Simulation summary

InGaZnO4 (space group P2/m), Tc on Ga's site, Ga and Zn ordered in rows, charge +2, spin 1, about Cs symmetry, nucleus: Tc with 5 O at 1.78 to 2.10 Å, part of the defect and with the most spin
functional: PBEsol on HSE06 geometries
remark: not checked against measurements
quadrupole coupling eQVzz/h of ⁹⁹Tc: 56.0 MHz

diamond cubic elemental silicon, substitutional Tc impurity (Tc_{Si}), charge 0, spin 1/2, about D2d symmetry, nucleus: Tc with 4 Si at 2.37 Å, part of the defect and with the most spin
functional: hybrid DFT (HSE06)
remark: not checked against measurements
quadrupole coupling eQVzz/h of ⁹⁹Tc: -33.2 MHz
EFG asymmetry parameter η: 0.00